CH₃O₃PSn (P2₁/c), (010) surface plane, top layer H, then H and C
functional: r²SCAN+rVV10
displacement of surface hydrogen atoms away from the middle of the slab: -0.01 Å

Ru, diffusion of Ru-site Mn via Ru vacancies
functional: DFT (r2SCAN)
barrier to long-range migration in three dimensions: 2.21 eV
max. ETS over solute jumps: 1.17 eV
Ea for diffusion: 4.98 eV
vacancy formation energy: 2.89 eV
solute-vacancy binding energy (positive when binding is favorable): 0.12 eV

MoN (P63/mmc), dilute Rh solute
functional: DFT (r2SCAN)
remark: it replaces Mo
ΔH_soln (at solute saturation): 2.25 eV
misfit volume ΔV: 0.9 Å³ per solute atom

AgO₁₄P₄V₂ (P1̄), (001) surface plane, top layer half a layer of AgV, then O
functional: DFT (r2SCAN)
half the trace of the surface stress tensor (tensile positive): -0.1 N/m